polar o-phase of ZrO2 (Pca2₁), (101) film, -3% epitaxial strain; r2SCAN+rVV10; effective coordination number of Zr: 6.7; mean bond length of Zr: 2.125 Å; effective coordination number of O: 3.4; mean bond length of O: 2.123 Å
vacancy-compensated N-doped ZrO2 (monoclinic, P21/c) with 3.12% N on anion sites and 1.56% vacancies on O sites, Zr32O61N2 cell, energetically most favorable orientation of this phase when held to the polar phase's (111) plane at +2% equibiaxial strain; r2SCAN+rVV10; effective coordination number of Zr: 6.6; mean bond length of Zr: 2.139 Å; effective coordination number of N: 3.8; mean bond length of N: 2.127 Å; effective coordination number of O: 3.4; mean bond length of O: 2.137 Å
perovskite polymorph of BaZrO3, (001)-oriented film under -3% biaxial strain, space group I4/mcm; r2SCAN+rVV10 (remark: not checked against measurements); effective coordination number of Zr: 5.9; largest displacement of Zr from its ideal site: 0.00 Å; largest displacement of O from its ideal site: 0.30 Å
(111)-oriented SrTiO3/SrZrO3 perovskite superlattice, sublayers of 1 and 1 cation planes, respectively, stress-free P21/c structure; r2SCAN+rVV10 (remark: not checked against measurements); effective coordination number of Zr: 6; largest displacement of Zr from its ideal site: 0.00 Å; mean bond length of Ti: 1.963 Å; shortest bond of Ti: 1.962 Å; effective coordination number of Ti: 6; largest displacement of Ti from its ideal site: 0.00 Å